compound; symmetry; theory; modulus of rigidity [GPa]; Young's modulus of elasticity [GPa]
Pt4Au3In; P4/mmm; r²SCAN; 42; 119
Mn2Pd7I; I4/mmm; r²SCAN; 28; 70
Li3CuCl4; Pmn21; r²SCAN; 9; 26
Al2Ge5O13; P-1; r²SCAN+rVV10; 153; 381